1. WReS4, iodine-for-sulfur substitution (site 3 of 4) in a sheet, sublattice concentration 1/24: r2SCAN+SOC (remark: doubtful: a missing or small moment may come from starting with too little spin, or none) work function 5.63 eV
2. Al<sub>4</sub>MgPd<sub>5</sub> in P4/mmm, (110) surface, 8.6 Å slab: r2SCAN+D3(BJ) work function 4.63 eV
3. S<sub>3</sub>TeW<sub>2</sub>, niobium substitutional on tungsten (Nb<sub>W</sub>) (next to 5 S and 1 Te) in a sheet, sublattice concentration 1/12: DFT-r2SCAN (remark: doubtful) work function 5.85 eV
4. Hf<sub>2</sub>P<sub>2</sub>Pd in P6<sub>3</sub>/mmc, (11-20) surface, 7.8 Å slab: DFT-r2SCAN work function 4.32 eV
5. AuBaMg<sub>2</sub> in R3m, (11-20) surface, 9.6 Å slab: HISS work function 2.86 eV
6. PtAuSn4 in P4/mmm, (101) surface, 11.4 Å film: N12 work function 3.76 eV
7. CaCo<sub>4</sub>Sn<sub>6</sub> in I-42m, (001) surface, 4.6 Å slab: DFT-r2SCAN work function 4.65 eV
8. BrISc in P2<sub>1</sub>/m, two-dimensional crystal, 3-layer slab: r2SCAN+D3(BJ) work function 3.26 eV
9. Cu<sub>2</sub>InSc<sub>2</sub> in P4/mbm, (100) surface, 14.3 Å slab: DFT-PBEsol work function 3.49 eV
10. Ir<sub>2</sub>Ti<sub>3</sub>W, slab model of the (110) surface, film thickness ~9 Å, {110}-oriented with respect to the parent cubic axes: DFT-PBEsol work function 4.51 eV
11. Au<sub>2</sub>Ga<sub>4</sub>Sr<sub>3</sub> in C2/m, (010) surface, 4.5 Å slab: HSEsol work function 2.77 eV
12. Ag<sub>4</sub>AuIn in Cmmm, (010) surface, 12.5 Å slab: DFT-HSE06 work function 4.07 eV
13. Sc4GaGeC2 in P-6m2, (11-20) surface, 8.2 Å film: BEEF-vdW work function 3.22 eV
14. AgAu<sub>4</sub>Pd<sub>4</sub> in I4/mmm, (100) surface, 12.7 Å slab: DFT-HSE06 work function 5.04 eV
15. Mo<sub>2</sub>NbV<sub>6</sub> in C2/m, (100) surface, 9.1 Å slab: DFT-PBEsol work function 4.08 eV
16. CeCoGe3 in I4mm, (100) surface, 10.6 Å film: DFT-r2SCAN work function 4.07 eV
17. AgBaGe<sub>2</sub>Mg in I-4m2, (100) surface, 4.5 Å slab: r2SCAN+SOC work function 2.76 eV
18. Mo<sub>2</sub>NbW in F-43m, (110) surface, 9.0 Å slab: MS-PBEl work function 4.47 eV
19. ReSeTe, arsenic substitutional on selenium (As<sub>Se</sub>) (site 1 of 2) in a sheet, sublattice concentration 1/12: SCAN+rVV10 (remark: doubtful) work function 4.92 eV
20. L21 AlPd<sub>2</sub>Sc, (110) surface, 4.5 Å slab: mBEEF work function 3.77 eV
21. C<sub>4</sub>MoNbTi<sub>2</sub> in R-3m, (11-20) surface, 6.1 Å slab: r2SCAN+SOC work function 3.92 eV
22. C40 tantalum digermanide, (0001) surface, 6.7 Å slab: DFT-PBEsol work function 4.38 eV
23. NiScTi in P-62m, (10-10) surface, 14.5 Å slab: DFT-HSE06 work function 3.41 eV
24. Au2InSn, (100) film, about 8 Å thick ({11-20} on the underlying hexagonal axes), with Ag for the outermost In: BEEF-vdW work function 4.59 eV
25. Ir<sub>4</sub>ScY<sub>3</sub> in P4/mmm, (110) surface, 6.9 Å slab: DFT-PBEsol work function 3.95 eV
26. MgZrSb, (001) film, about 7 Å thick (on the ordered crystal's own axes): DFT-PBEsol work function 3.57 eV
27. IrMgRuSn in F-43m, (110) surface, 8.9 Å slab: SG4 work function 4.45 eV
28. CoNi<sub>3</sub> in P-6m2, (11-20) surface, 7.4 Å slab: DFT-HSE06 (remark: doubtful: the cells may be in different spin or electronic states, so their differences needn't come from the stated change) work function 4.30 eV
29. AgAuIn in I4mm, (110) surface, 7.6 Å slab: MVS work function 4.41 eV
30. YNi4As2 in P42/mnm, (001) surface, 5.6 Å film: DFT-r2SCAN work function 4.09 eV
31. MoReSe<sub>4</sub> in Pmmn, two-dimensional crystal, 2-layer slab: r2SCAN+D3(BJ) work function 4.31 eV
32. RuTi<sub>2</sub> in Cmcm, (010) surface, 13.2 Å slab: r2SCAN+SOC work function 4.41 eV